Computed values

monoclinic NbSeCl3 (P2/c); r²SCAN+rVV10; bulk modulus B_0: 18 GPa